[LDA] FeMg6Ge2 in P-62m, biaxially strained by -4.5% in the (11-20) plane: density of states within about 0.2 eV of the Fermi level = 0.413 states/eV per atom, spin polarisation near the Fermi level = -21.82 %, largest spin moment on one atom = 2.208 μB
[rVV10] C8H9NTe in P-1 (remark: doubtful): hole mass (harmonic mean over directions) = 3.720 m_e
[PBEsol] MgZnC2N4 in R-3m: hole mass (harmonic mean over directions) = 1.278 m_e, shear modulus (Hill average) = 28.20 GPa, Young's modulus (Hill average) = 78.11 GPa, elastic constant C11 = 151.5 GPa, elastic constant C12 = 59.60 GPa
[SCAN] TaWO4 in Pmn21 (remark: doubtful: it includes the strain energy of another functional's geometry): formation energy = -2.37 eV per atom
[TASK] Au2In4Sn in I4mm: calculated band gap = 0.00 eV
[PBEsol] LaRuC2 in P41: density of states within about 0.4 eV of the Fermi level = 0.530 states/eV per atom, energy relative to the Cmcm structure = 47.49 meV/atom
[HSE06] SiAs2O7 in P63/m, on the lattice of SiP2O7: calculated band gap = 5.95 eV
[PET-MAD-S 1.6 (machine-learned potential)] In2Ga2Al2SbN5 in C2 (remark: without LO-TO splitting): highest zone-center phonon = 667 cm⁻¹